- elementary step RuOF4* → RuOF3* + F* on F-covered Ru(0001) with 11.8 preadsorbed F atoms per nm², slab cell with a surface area of 1.02 nm²: RPBE//rev-vdW-DF2 energy of the transition state relative to the gas-phase reactant 3.53 eV